Simulation summary

## BeRbTe3Ti (space group P2_1/m)
r2SCAN+rVV10 results
magnetic moment: 0.17 μB per atom

## Al2NbPd9 (space group P4/mmm)
r²SCAN results
field gradient Vzz (Nb): 0.55 ×10²¹ V/m²
field gradient's asymmetry (Nb): 0.00
quadrupole coupling size (Nb): 4.22 MHz
highest NQR line (Nb): 0.703 MHz
field gradient Vzz (Al): 0.06 ×10²¹ V/m²
field gradient's asymmetry (Al): 0.00

## GeIrO4 (space group Cmmm)
HSE results
theoretical least direct gap: 0.84 eV

## Ga2GeIn (space group R-3m)
r²SCAN results
states at the Fermi level per eV per atom of its element (In 5s): 0.097
states at the Fermi level per eV per atom of its element (In 5p): 0.36
states at the Fermi level per eV per atom of its element (Ga 4s): 0.083
states at the Fermi level per eV per atom of its element (Ga 4p): 0.31
states at the Fermi level per eV per atom of its element (Ge 4s): 0.045
states at the Fermi level per eV per atom of its element (Ge 4p): 0.41

## Al3La3Sn2 (space group Cmcm)
r²SCAN results
volume: 28.1 Å³ per atom

## Gd3NOS2 (space group C2/m)
HSE results
theoretical least direct gap: 3.10 eV

## Rb2MgAt4 (space group I4/mmm)
r2SCAN+rVV10 results
formation energy: -1.23 eV per atom

## MnRh2Ti (space group P4/mmm)
r²SCAN results
states at the Fermi level per eV per atom of its element (Ti 3d): 0.22
states at the Fermi level per eV per atom of its element (Mn 3d): 0.038
states at the Fermi level per eV per atom of its element (Rh 4d): 0.16

## AsLuPd5 (space group P4/mmm)
r²SCAN results
interband ε2 (3 eV): 12
interband ε2 (5 eV): 8.6

## B2MnO6Zr (space group R-3)
r2SCAN+U results
energy above hull: 9 meV/atom
density: 4.21 g/cm³

## GaMgPdRh (space group F-43m)
r²SCAN results
theoretical band gap: 0.00 eV

## Sc5Pt4Cu (space group P4/mmm)
r²SCAN results
formation energy: -1.11 eV per atom

## Ag3AuHf4 (space group P4mm)
r²SCAN results
formation energy: -0.23 eV per atom

## La6O12Sb (space group R-3)
r²SCAN results
electrons per atom (filled shells, La 5d): 1.1
band centre from the Fermi level (filled shells, La 5d): -1.82 eV
electrons per atom (filled shells, La 4f): 0.2
band centre from the Fermi level (filled shells, La 4f): -0.94 eV
electrons per atom (filled shells, Sb 5s): 0.8
band centre from the Fermi level (filled shells, Sb 5s): -6.87 eV

## Ba5GaSi2 (space group I4/mcm)
r²SCAN results
states at the Fermi level per eV per atom of its element (Ba 5d): 0.34
states at the Fermi level per eV per atom of its element (Ga 4s): 0.008
states at the Fermi level per eV per atom of its element (Ga 4p): 1.02
states at the Fermi level per eV per atom of its element (Si 3p): 0.39

## BaMg2Ge2 (space group I4/mmm)
r²SCAN results
unscreened plasma energy of free electrons: 1.99 eV
lowest plasmon: 12.05 eV
sunlight absorbed by an opaque piece: 54 %
daylight through a 10 nm film: 24 %
width of hyperbolic range: 0.00 eV
mean interband ε2 from 800 to 2500 nm: 13

## B3Co7Y2 (space group P6/mmm)
r²SCAN results
mean Bader basin volume (Y): 13.5 Å³
mean Bader basin volume (Co): 12.3 Å³
mean Bader basin volume (B): 8.5 Å³

## CuNiSr (space group P-6m2)
r²SCAN results
quadrupole coupling size (Ni): 1.92 MHz
highest NQR line (Ni): 0.959 MHz
field gradient Vzz (Cu): 2.93 ×10²¹ V/m²
field gradient's asymmetry (Cu): 0.00
quadrupole coupling size (Cu): 15.6 MHz
highest NQR line (Cu): 7.80 MHz

## CoLaMg3 (space group P2_1/m)
r²SCAN results
elastic constant (C44): 12.8 GPa
elastic constant (C55): 17.1 GPa
elastic constant (C66): 29.8 GPa
elastic constant (C15): 8.0 GPa
elastic constant (C25): -0.4 GPa
elastic constant (C35): -7.4 GPa

## Ba6Bi3O2 (space group I4/mmm)
r2SCAN+rVV10 results
remark: metallic, and in good metals electrons carry most of the heat
bulk over shear modulus: 2.49
longitudinal sound speed: 2.93 km/s
transverse sound speed: 1.50 km/s
mean sound speed: 1.68 km/s
Debye temperature: 151 K
minimum lattice thermal conductivity: 0.30 W/(m K)

## AlAu3Ba (space group Immm)
r²SCAN results
states at the Fermi level: 0.37 per eV per atom

## Zr2Sb (space group C2/m)
r²SCAN results
volume: 22.7 Å³ per atom

## La5InGa4 (space group P4/mmm)
r²SCAN results
electrons per atom (filled shells, La 5d): 2.2
band centre from the Fermi level (filled shells, La 5d): -1.89 eV
electrons per atom (filled shells, La 4f): 0.2
band centre from the Fermi level (filled shells, La 4f): -1.00 eV
electrons per atom (filled shells, In 5s): 1.2
band centre from the Fermi level (filled shells, In 5s): -5.30 eV

## BiO6ScSr2 (space group Fm-3m)
r²SCAN results
electrons per atom (filled shells, Bi 6s): 0.9
band centre from the valence band top (filled shells, Bi 6s): -8.47 eV
electrons per atom (filled shells, Bi 6p): 1.1
band centre from the valence band top (filled shells, Bi 6p): -4.04 eV
electrons per atom (filled shells, Sc 3d): 1.3
band centre from the valence band top (filled shells, Sc 3d): -2.56 eV